[r2SCAN] AgNiLa3 [C2/m, no. 12]: d ln M/d ln V = 1.41, bulk modulus B = 37.6 GPa
[r2SCAN] Ir5Mn [Cmmm, no. 65]: d ln M/d ln V = 1.61, bulk modulus B = 306 GPa